FeCo5 (space group P4/mmm), (101) surface, 14.3 Å film by r²SCAN → electron work function 4.58 eV
Co3Pt2Al(110) (space group P4/mmm), thickness t = 7.6 Å by r²SCAN → electron work function 4.76 eV
AgCu2 (space group I4/mmm), (101) surface, 10.6 Å film by PBEsol → electron work function 4.54 eV
La2GaTe(11-20) (space group R-3m), thickness t = 6.5 Å by r²SCAN → electron work function 2.72 eV